Computed values

titanium manganese oxide TiMnO₄ (I4̄m2, No. 119), (100) surface, 7.4 Å film; DFT (PBEsol); surface formation energy: 0.7 J/m^2